Calculated properties

When the (110) facet of Cu2Sr3Ge3 in Cmcm, orthorhombic (7.9 Å thick layer) is calculated with HSE06, the computed E_g is 0.00 eV.
When VSc2AsO8 in I-4m2, tetragonal is calculated with HSE06, the isotropic shear modulus μ (Hill approximation) is 63.19 GPa, the Hill Young's modulus E_H is 167.8 GPa, the energy relative to the composition-weighted average of ScVO4 and ScAsO4 in their I41/amd forms is 1.085 meV/atom, the Poisson's ratio (Voigt–Reuss–Hill average) is 0.327, the polycrystalline P-wave velocity is 7.771 km s⁻¹ and the transverse sound velocity v_t of the polycrystalline aggregate is 3.937 km s⁻¹.
We ran LAK on a neutral In vacancy (site 2 of 3) in Ga4In3Sb7 in P1, triclinic (28 atoms/cell) and found that its computed widest gap in the density of states around E_F is 0.251 eV and its computed ε(lowest unoccupied) − ε(highest occupied) is 0.000 eV.
When substitutional O on the N site in ordered Ti2Sn0.5Si0.5N in P-6m2, hexagonal (1/8 substitution) is calculated with MACE-MPA-0 (machine-learned potential), the ΔE_sub is -1.33 eV.
When LaAlTaNbO8 in P2 is calculated with HSE12 (remark: doubtful), the direction-averaged hole mass m_h (harmonic mean) is 1.209 mₑ.
When PbPd7As2 in Fmmm, orthorhombic is calculated with r2SCAN (remark: doubtful: the cell's symmetry or starting geometry may have kept it from a lower structure), the DOS within ~0.4 eV of E_F is 0.446 states/eV per atom.
When SnInI3 in C2/m, monoclinic is calculated with MACE-MPA-0+D3(BJ) (machine-learned potential), the formation enthalpy is -0.78 eV per atom.
When MnRbO2 in P-1, triclinic is calculated with AK13 (remark: not the ground state), the computed widest gap in the density of states around E_F is 2.122 eV and the computed ε(lowest unoccupied) − ε(highest occupied) is 2.122 eV.